iridium gallium oxide (IrGa2O6), (010)-cut slab, about 10 Å thick (on the ordered crystal's own axes), with Se for the outermost O; LDA; DOS within ~0.2 eV of EF: 0.526 states/eV per atom; highest spin moment of any atom: 0.002 μ_B
Ru2CoCuAl2 intermetallic (P4/mmm, No. 123), (110)-oriented surface, 8.2 Å film; PBEsol; DOS within ~0.2 eV of EF: 1.030 states/eV per atom
Zr2Co2Al intermetallic (Immm, No. 71), (100)-oriented surface, 8.0 Å film; LDA; DOS within ~0.2 eV of EF: 1.027 states/eV per atom
MoIr3 intermetallic (P63/mmc, No. 194), (10-10)-oriented surface, 14.2 Å film; LDA; DOS within ~0.2 eV of EF: 0.783 states/eV per atom
manganese zinc carbide (Mn2ZnC) (R3m, No. 160), (11-20)-oriented surface, 4.2 Å film; HSE06; DOS within ~0.2 eV of EF: 0.247 states/eV per atom; electron spin polarization in an energy window around EF: 8.20 %; highest spin moment of any atom: 3.234 μ_B
calcium zinc germanide (CaZnGe) (P-62m, No. 189), (10-10)-oriented surface, 11.9 Å film; r2SCAN; DOS within ~0.2 eV of EF: 0.221 states/eV per atom
LaPtGeSi (010) (P21/m, No. 11), 13.0 Å film; r²SCAN+D3(BJ)-ATM+SOC; DOS within ~0.2 eV of EF: 0.417 states/eV per atom
Hf3N2 (R-3c), (10-11) surface, 6.8 Å film; PBEsol; DOS within ~0.2 eV of EF: 0.608 states/eV per atom